DFT results

4H-CSi (P63mc, hexagonal), Pt_Si center, 4H polytype, charge 0, spin 1, on the hexagonal site of Si, about Cs symmetry, nucleus: C with 4 Si at 1.88 to 1.89 Å, 4.76 Å from the atom with the most spin, mean of 4 alike by HSE06 hybrid DFT (remark: the ground state is unsure) -> principal ¹³C hyperfine value (smallest in size) 5.85 MHz, principal ¹³C hyperfine value (middle in size) 5.89 MHz, principal ¹³C hyperfine value (largest in size) 9.20 MHz, core-polarization part of the isotropic ¹³C hyperfine coupling -0.98 MHz